Computed values

We ran PET-OMat-S (machine-learned potential) on ordered BeZn<sub>2</sub>SeTe<sub>1.5</sub>S<sub>0.5</sub> in Cm, monoclinic and found that its atomic volume is 23.6 Å3/atom.